Simulation summary

compound; symmetry; case; functional; remark; enthalpy relative to the bcc structure [meV/atom]
hcp Al; P63/mmc; at 5 GPa; rSCAN; doubtful: it includes the strain energy of another functional's geometry; -81.77
Ar; Fm3̄m; at 2 GPa; rVV10; -; -10.65